DFT results

r2SCAN+rVV10 gives C8H6ClF3N2O4 (space group P-1) a 44 component of the elastic stiffness tensor in Voigt notation of 7.3 GPa, a 55 component of the elastic stiffness tensor in Voigt notation of 3.8 GPa, a 66 component of the elastic stiffness tensor in Voigt notation of 2.3 GPa, a 14 component of the elastic stiffness tensor in Voigt notation of -2.3 GPa, a 15 component of the elastic stiffness tensor in Voigt notation of -1.2 GPa and a 16 component of the elastic stiffness tensor in Voigt notation of -1.3 GPa.
r²SCAN gives Eu5Si3H (space group I422) a 11 component of the elastic stiffness tensor in Voigt notation of 91.5 GPa, a 12 component of the elastic stiffness tensor in Voigt notation of 19.6 GPa, a 13 component of the elastic stiffness tensor in Voigt notation of 28.2 GPa, a 33 component of the elastic stiffness tensor in Voigt notation of 59.2 GPa, a 44 component of the elastic stiffness tensor in Voigt notation of 32.8 GPa and a 66 component of the elastic stiffness tensor in Voigt notation of 31.5 GPa.
r²SCAN predicts that InNiSe2 (space group Cc) has a 11 component of the elastic stiffness tensor in Voigt notation of 92.6 GPa, a 12 component of the elastic stiffness tensor in Voigt notation of 36.7 GPa, a 13 component of the elastic stiffness tensor in Voigt notation of 48.6 GPa, a 22 component of the elastic stiffness tensor in Voigt notation of 87.4 GPa, a 23 component of the elastic stiffness tensor in Voigt notation of 50.9 GPa and a 33 component of the elastic stiffness tensor in Voigt notation of 71.7 GPa.
r²SCAN predicts that Zr3Y4O12 (space group P-1) has a 44 component of the elastic stiffness tensor in Voigt notation of 89.3 GPa, a 55 component of the elastic stiffness tensor in Voigt notation of 86.0 GPa, a 66 component of the elastic stiffness tensor in Voigt notation of 90.5 GPa, a 14 component of the elastic stiffness tensor in Voigt notation of -8.5 GPa, a 15 component of the elastic stiffness tensor in Voigt notation of 4.1 GPa and a 16 component of the elastic stiffness tensor in Voigt notation of -0.4 GPa.
r2SCAN+U predicts that Co2BiAgF8 (space group Cmmm) has a 11 component of the elastic stiffness tensor in Voigt notation of 149 GPa, a 12 component of the elastic stiffness tensor in Voigt notation of 27.6 GPa, a 13 component of the elastic stiffness tensor in Voigt notation of 44.4 GPa, a 22 component of the elastic stiffness tensor in Voigt notation of 180 GPa, a 23 component of the elastic stiffness tensor in Voigt notation of 76.1 GPa and a 33 component of the elastic stiffness tensor in Voigt notation of 109 GPa.
r2SCAN+U gives CoMgP2O7 (space group P-1) a 45 component of the elastic stiffness tensor in Voigt notation of -12.3 GPa, a 46 component of the elastic stiffness tensor in Voigt notation of 1.4 GPa and a 56 component of the elastic stiffness tensor in Voigt notation of -0.6 GPa.
r²SCAN predicts that Ba3RhAu (space group P21/m) has a 44 component of the elastic stiffness tensor in Voigt notation of 11.8 GPa, a 55 component of the elastic stiffness tensor in Voigt notation of 9.1 GPa, a 66 component of the elastic stiffness tensor in Voigt notation of 10.6 GPa, a 15 component of the elastic stiffness tensor in Voigt notation of -2.7 GPa, a 25 component of the elastic stiffness tensor in Voigt notation of 0.2 GPa and a 35 component of the elastic stiffness tensor in Voigt notation of -5.9 GPa.
r²SCAN predicts that CrW2V2 (space group C2/m) has a 11 component of the elastic stiffness tensor in Voigt notation of 354 GPa, a 12 component of the elastic stiffness tensor in Voigt notation of 223 GPa, a 13 component of the elastic stiffness tensor in Voigt notation of 196 GPa, a 22 component of the elastic stiffness tensor in Voigt notation of 376 GPa, a 23 component of the elastic stiffness tensor in Voigt notation of 177 GPa and a 33 component of the elastic stiffness tensor in Voigt notation of 407 GPa.